1. Al₂Au₂Se₃S (space group P1): r2SCAN+rVV10 (remark: doubtful: it includes the strain energy of another functional's geometry) ΔE_mix vs. C2/c AuAlS₂ and C2/c AuAlSe₂ 8.344 meV/atom